Crystal & Case & Functional & Remark & Infrared intensity (per cell, field normal to the surface) [km/mol] \\
\hline
α-cristobalite SiO2(101) surface with 4.9 single silanol groups per nm² & band of the antisymmetric deformation of CH3 bonded to Si (6 modes per cell) at the reacting site before the step O-SiMe3* + ZrCl4 → O-ZrCl3* + SiMe3Cl (earlier: SiMe3(NMe2) binds at O-H and loses NMe2 as HNMe2), 1.6 nm² surface cell & PBEsol & not checked against measurements & 11 \\